Formula; Space group; System; Theory; Remark; Formation energy E_f [eV]
Au4Ga3Sn3; P3m1; V_{Au}⁰ (site 4 of 4), relative to the pure elements, supercell of 40 atoms; r²SCAN+SOC; doubtful: it includes the strain energy of another functional's geometry; 0.93
CdHg5Te6; P3m1; V_{Te}⁰ (site 4 of 6), relative to the pure elements, supercell of 36 atoms; r²SCAN; -; 1.43
Ba8RhPtAg2; P2/m; neutral Ag vacancy, 24-atom cell, from the pure elements; HSE06; doubtful: it includes the strain energy of another functional's geometry; 0.24
Ti8ZnSb2; P-1; neutral Ti vacancy (site 2 of 4), 33-atom cell, from the pure elements; HSE06; doubtful: it includes the strain energy of another functional's geometry; 1.62